Simulation summary

[r²SCAN] cubic Sc₄Ga₂O [Fd3̄m, #227]: formation energy = -1.3 eV per atom
[r²SCAN] (011) monoclinic InGe₃C₃N surface [Pm, #6] (remark: may be polar): surface energy γ = 1.9 J m⁻²
[r²SCAN] rhombohedral CaLu₂Co₉ [R3̄m, #166]: maximum magnetic moment on an individual atom = 1.99 Bohr magnetons, volume magnetization μ0M = 0.91 T, magnitude of the spin polarisation P at the Fermi energy = 58 %, energetic preference for ferromagnetism over the lowest-lying alternative ordering = 95 meV per magnetic atom
[r²SCAN] rhombohedral Cd₂MnSnO₆ [R3, #146]: compression modulus = 160 GPa
[Boltzmann equation in the hybrid HSE06] crednerite CuMnO₂: relative weight of the Wigner coherence term in κ_lat at 300 K (BTE with the HSE06 hybrid functional) = 0.53 %, mode-averaged phonon linewidth normalized by frequency at 300 K with the HSE06 hybrid functional = 1.7 %
[r²SCAN] Bi12GeO20 [I23] (remark: without LO-TO splitting): highest-frequency Γ mode without LO–TO splitting = 709 cm^-1
[r2SCAN+D4] monoclinic Ge₂SiSb₃ [C2/m, #12]: ρ = 5.23 g/cm3, formation energy ΔEcp relative to the most competing phases = 73 meV atom⁻¹
[r2SCAN+rVV10] monoclinic P₂Te₂O₉ [Cc, #9]: ρ = 4.57 g/cm3, formation energy ΔEcp relative to the most competing phases = -25 meV atom⁻¹, atomization energy per atom = 4.71 eV per atom
[DD-r2SCANH with spin-orbit coupling] tetragonal ordered Ga₀.₇₅Al₀.₂₅P [I4̄2m, #121]: computed bandgap energy = 2.4 eV
[r2SCAN+rVV10] Pd5Te6 [C2/m], (021) surface: work function Φ = 4.7 eV
[r2SCAN+U] NaCeMo2O8 [I-4]: formation energy = -2.5 eV per atom
[r2SCAN+rVV10] Ba5Cd2Sb4O2 [C2/m]: elastic shear modulus = 25 GPa, E = 63 GPa